Computed values

[GGA-PBE] gadolinium cobalt boride (GdCo4B4) (P42/nmc): DOS within ~0.4 eV of E_F = 0.624 states/eV per atom, spin polarization ratio near the Fermi energy = -0.71 %, maximum local spin moment = 6.764 μ_B